We ran r2SCAN meta-GGA on WAl$_4$ intermetallic (No. 8) (under uniaxial strain of +1% in the [001] direction) and found that its volume is 15.9 Å³/atom.